r2SCAN run on AlTi36N40 (space group No. 81) finished: calculated band gap = 0.00 eV